Simulation summary

compound, symmetry, case, functional, remark, result
Si3C, P-3m1, +2% uniaxial strain along [11-20], r2SCAN, -, density of states N(E) averaged over approximately E_F ± 0.2 eV 0.143 states/eV per atom; E(ε) − E(0) 3.088 meV/atom; σ_uniaxial (tensile > 0) 3.437 GPa
Hf₂SSe₅Ti, "Cm, #8", pressure: 6 GPa, rVV10, -, density of states N(E) averaged over approximately E_F ± 0.2 eV 0.187 states/eV per atom
Ca₂CuIn, "P4/mmm, #123", -, r²SCAN-L, -, density of states N(E) averaged over approximately E_F ± 0.2 eV 0.684 states/eV per atom
rutile MoO2, P42/mnm, -, PBEsol, -, density of states N(E) averaged over approximately E_F ± 0.2 eV 0.539 states/eV per atom; spin polarisation near the Fermi level 36.53 %
WReS3Se, P3m1, -, r²SCAN+D3(BJ), -, density of states N(E) averaged over approximately E_F ± 0.2 eV 0.468 states/eV per atom
HfNiSi₄Ti₂, "Pm, #6", -, HISS+SOC, -, density of states N(E) averaged over approximately E_F ± 0.2 eV 0.365 states/eV per atom
GeSiTi₂Zr₂, "P4mm, #99", "(001) biaxial strain, ε_∥ = +2%, ε_⊥ = 0", LAK, -, "density of states N(E) averaged over approximately E_F ± 0.2 eV 0.831 states/eV per atom; E(ε) − E(0) 14.16 meV/atom; average in-plane normal stress (+ tensile, − compressive) 5.760 GPa"
Al₃Cu₃NbW, "P4mm, #99", -, BEEF-vdW, -, density of states N(E) averaged over approximately E_F ± 0.2 eV 0.656 states/eV per atom
AgCu₂Ti, "I4̄m2, #119", -, r²SCAN+SOC, -, density of states N(E) averaged over approximately E_F ± 0.2 eV 0.787 states/eV per atom; mean Fermi velocity ⟨v_F⟩ 2.951 10⁵ m/s
Cu3Au-type Ir₃Ti, -, +2% equibiaxial strain in (111), WC, -, density of states N(E) averaged over approximately E_F ± 0.2 eV 0.729 states/eV per atom; mean Fermi velocity ⟨v_F⟩ 4.598 10⁵ m/s
CuIr₂Ta, "I4/mmm, #139", +1.6% equibiaxial strain in (001), HSE06, -, "density of states N(E) averaged over approximately E_F ± 0.2 eV 0.291 states/eV per atom; mean Fermi velocity ⟨v_F⟩ 8.317 10⁵ m/s; E(ε) − E(0) 4.117 meV/atom; average in-plane normal stress (+ tensile, − compressive) 2.686 GPa"
GeTi, "P2₁3, #198", -, PBEsol, -, density of states N(E) averaged over approximately E_F ± 0.2 eV 0.966 states/eV per atom
InSTe, "Cmcm, #63", pressure: 4.5 GPa, HSE06, "doubtful: the k-points may have missed a band edge, or a crossing of bands", density of states N(E) averaged over approximately E_F ± 0.2 eV 0.052 states/eV per atom
Ba2AuCu, R3m, "+2.4% uniaxial strain along [1-100], other dimensions held", r²SCAN+SOC, -, density of states N(E) averaged over approximately E_F ± 0.2 eV 0.659 states/eV per atom; mean Fermi velocity ⟨v_F⟩ 3.467 10⁵ m/s
CuNbNi₆, "Cmmm, #65", "(001) biaxial strain, ε_∥ = -3%, ε_⊥ = 0", r²SCAN+SOC, -, "density of states N(E) averaged over approximately E_F ± 0.2 eV 0.897 states/eV per atom; E(ε) − E(0) 33.96 meV/atom; average in-plane normal stress (+ tensile, − compressive) -17.42 GPa"
GeNbTi, "I4/mmm, #139", same cell size and shape as TiVGe, WC, -, density of states N(E) averaged over approximately E_F ± 0.2 eV 0.470 states/eV per atom
CoIrNb, "P6₃/mmc, #194", uniaxially strained by +1.2% along [112̄0], PBEsol, -, density of states N(E) averaged over approximately E_F ± 0.2 eV 0.777 states/eV per atom; E(ε) − E(0) 2.121 meV/atom; σ_uniaxial (tensile > 0) 4.222 GPa
Y2PtGa3, Cm, -, HSE06, -, density of states N(E) averaged over approximately E_F ± 0.2 eV 0.335 states/eV per atom
A15 InNb₃, -, +1% equibiaxial strain in (110), MS-B86bl, -, "density of states N(E) averaged over approximately E_F ± 0.2 eV 1.429 states/eV per atom; E(ε) − E(0) -0.265 meV/atom; average in-plane normal stress (+ tensile, − compressive) 0.399 GPa"
PdSnTe4, C2/m, -, HSE06+D3(BJ), -, density of states N(E) averaged over approximately E_F ± 0.2 eV 0.140 states/eV per atom
Co2Pt2NiAl, P4mm, -, HSE06, -, density of states N(E) averaged over approximately E_F ± 0.2 eV 0.320 states/eV per atom; spin polarisation near the Fermi level -4.18 %; largest atomic spin magnetic moment 2.376 μB
Li2CdIn, F-43m, -, rSCAN, -, density of states N(E) averaged over approximately E_F ± 0.2 eV 0.249 states/eV per atom; mean Fermi velocity ⟨v_F⟩ 11.26 10⁵ m/s
STi₂, "P6₃/mmc, #194", -, PBEsol, -, density of states N(E) averaged over approximately E_F ± 0.2 eV 0.702 states/eV per atom
NbPdAl, P63/mmc, on the lattice of NbPdGa, optB86b-vdW, -, density of states N(E) averaged over approximately E_F ± 0.2 eV 0.683 states/eV per atom